We ran LAK on r2SCAN geometries on an O atom (bonded to 1 Ga and 2 Zn; 2.73 Å from the defect) at interstitial H (charge +1; as a hydroxyl; nearest metals Ga at 2.5 Å, Zn at 2.5 Å, Ga at 2.7 Å, Ga at 3.4 Å and In at 3.4 Å) in a-InGaZnO4 model prepared by cooling at 270 K/ps (remark: such values missed their lab check; a learned potential made the glass) and found that its ¹⁷O quadrupole coupling C_Q (eQV_zz/h) is 3.43 MHz. When intermetallic La5Ni6In11 [Cmmm] (structure optimized with r2SCAN, axes chosen so that b > a > c) is calculated with LAK, the average Fermi velocity is 3.74 ×10⁵ m/s.